Calculated properties

PBE run on ZrSnTe(100) slab [P4/nmm], 6.2 Å film finished: surface energy = 0.95 J/m²
r2SCAN run on Ga2AlAs2Sb(11-20) slab [P3m1], 8.2 Å film finished: mean distance to the nearest neighbour = 2.469 Å, distance between the film's outermost nuclei = 7.176 Å, shortest distance between two atoms = 2.421 Å
PBE run on α-cristobalite SiO2(001) slab, 7.1 Å film finished: mean distance to the nearest neighbour = 1.588 Å, distance between the film's outermost nuclei = 6.277 Å, shortest distance between two atoms = 1.523 Å
r2SCAN run on rock-salt PbTe [Fm-3m], Hg substituting for Pb, 1 in 16 finished: lattice constant a = 6.514 Å, mean distance from the doped site to its 6 nearest neighbours = 3.185 Å, change in volume per atom = -1.042 %
rev-vdW-DF2 run on MoSeTe [P-6m2], neutral Te antisite on the Mo site (next to 6 Se), 24-atom cell finished: mean outward shift of the defect site's first shell of neighbours = 0.152 Å, largest shift of a host atom = 0.189 Å
r2SCAN run on rhombohedral CrBr3, isolated sheet, 2 layers finished: ionization energy = 6.90 eV
LDA run on BiSb3Se3Te3 [Cm], isolated sheet, 2 layers (remark: doubtful) finished: ionization energy = 4.77 eV
revPBE run on In2GaP2As(100) slab [Imm2], 8.2 Å film (remark: doubtful: it includes the strain energy of another functional's geometry) finished: surface energy = 0.45 J/m²